First-principles data

A substitutional Mn impurity at the Si site in stannite Cu₂HgSiTe₄ (1 out of 4) was studied in GGA-PBEsol (remark: doubtful: the moment doesn't fit the electron count, so bands are partly filled on this k-mesh), where its total magnetization of the cell equals 3.178 μ_B and its maximum local spin moment equals 3.610 μ_B.